Simulation summary

Sc diffusing along the (10-11)[1-210] STGB of hcp Ru was studied in RPBE (remark: the same calculation in r2SCAN missed its lab check), where its E_seg relative to the most stable bulk Ru site (negative = bound) equals -0.46 eV. O diffusion along the coincidence interface of Ru(0001) with Ta-terminated WC-type TaN(0001) (matched at 16:13 surface cells, rotated by 13.9°, TaN strained by 2.2% and 2.2%) was studied in RPBE (remark: the same calculation in r2SCAN missed its lab check; an idealized interface), where its E_seg relative to the most stable bulk Ru site (negative = bound) equals -3.61 eV.